1. Hf2PdCu (space group P4/mmm): r2SCAN meta-GGA hyperbolic bandwidth 0.00 eV, average interband contribution to Im(ε) in the 800–2500 nm range 47
2. Sr2NiPd3As4 (space group P-4m2): r2SCAN meta-GGA hyperbolic bandwidth 0.00 eV, average interband contribution to Im(ε) in the 800–2500 nm range 34
3. BaNiAuSn₂ (space group #129): r2SCAN meta-GGA hyperbolic bandwidth 0.00 eV, average interband contribution to Im(ε) in the 800–2500 nm range 30
4. HfZnAl₄ (space group #65): r2SCAN meta-GGA hyperbolic bandwidth 0.00 eV, average interband contribution to Im(ε) in the 800–2500 nm range 45
5. ZrFeZn (space group #74): r2SCAN meta-GGA hyperbolic bandwidth 0.00 eV, average interband contribution to Im(ε) in the 800–2500 nm range 37
6. Cu₂NiSi (space group #123): r2SCAN meta-GGA hyperbolic bandwidth 0.00 eV, average interband contribution to Im(ε) in the 800–2500 nm range 12
7. CaLaZn₄ (space group #44): r2SCAN meta-GGA hyperbolic bandwidth 0.00 eV, average interband contribution to Im(ε) in the 800–2500 nm range 44
8. TmCd₃ (space group #63): r2SCAN meta-GGA hyperbolic bandwidth 0.00 eV, average interband contribution to Im(ε) in the 800–2500 nm range 37
9. Ca3Ni4Sn2 (space group C2/m): r2SCAN meta-GGA hyperbolic bandwidth 0.00 eV, average interband contribution to Im(ε) in the 800–2500 nm range 26
10. YScRuRh (space group P4mm): r2SCAN meta-GGA hyperbolic bandwidth 0.00 eV, average interband contribution to Im(ε) in the 800–2500 nm range 29
11. IrPt₂Sn₄ (space group #166): r2SCAN meta-GGA hyperbolic bandwidth 0.00 eV, average interband contribution to Im(ε) in the 800–2500 nm range 25
12. NiAs-type nickel bismuthide: r2SCAN meta-GGA hyperbolic bandwidth 0.00 eV, average interband contribution to Im(ε) in the 800–2500 nm range 43
13. TaMoGa (space group #107): r2SCAN meta-GGA hyperbolic bandwidth 0.00 eV, average interband contribution to Im(ε) in the 800–2500 nm range 27
14. BaPd2Zn9 (space group I41/amd): r2SCAN meta-GGA hyperbolic bandwidth 0.00 eV, average interband contribution to Im(ε) in the 800–2500 nm range 55
15. Ca2MgPt3Ge4 (space group P-4m2): r2SCAN meta-GGA hyperbolic bandwidth 0.00 eV, average interband contribution to Im(ε) in the 800–2500 nm range 28
16. Sr₂Pt₃AuSb₄ (space group #115): r2SCAN meta-GGA hyperbolic bandwidth 0.00 eV, average interband contribution to Im(ε) in the 800–2500 nm range 30
17. MgInAl (space group #12): r2SCAN meta-GGA hyperbolic bandwidth 0.00 eV, average interband contribution to Im(ε) in the 800–2500 nm range 67
18. Y₂Ir₃ZnGa₄ (space group #115): r2SCAN meta-GGA hyperbolic bandwidth 0.00 eV, average interband contribution to Im(ε) in the 800–2500 nm range 42
19. Zr₂FeNi₃ (space group #166): r2SCAN meta-GGA hyperbolic bandwidth 0.00 eV, average interband contribution to Im(ε) in the 800–2500 nm range 52
20. Sc6Rh5Ir (space group Cmmm): r2SCAN meta-GGA hyperbolic bandwidth 0.00 eV, average interband contribution to Im(ε) in the 800–2500 nm range 47
21. LaRhAuAl₂ (space group #129): r2SCAN meta-GGA hyperbolic bandwidth 0.00 eV, average interband contribution to Im(ε) in the 800–2500 nm range 40
22. Ca₂Rh₁₂Si₇ (space group #147): r2SCAN meta-GGA hyperbolic bandwidth 0.00 eV, average interband contribution to Im(ε) in the 800–2500 nm range 41
23. BaPd₃Ga₂ (space group #191): r2SCAN meta-GGA hyperbolic bandwidth 0.00 eV, average interband contribution to Im(ε) in the 800–2500 nm range 25
24. TiPd3Au4 (space group Immm): r2SCAN meta-GGA hyperbolic bandwidth 0.00 eV, average interband contribution to Im(ε) in the 800–2500 nm range 38